Simulation summary

[r2SCAN+rVV10] Pu3TlK4Se8 (space group R-3m): formation enthalpy = -1.55 eV atom⁻¹
[r²SCAN] Na5PS4F2 (space group Amm2): formation enthalpy = -1.65 eV atom⁻¹